Simulation summary

rev-vdW-DF2 run on CaClI (C2/m, No. 12) finished: GH = 5.69 GPa, Hill Young's modulus EH = 15.10 GPa, Poisson's ratio νH in the Hill approximation = 0.328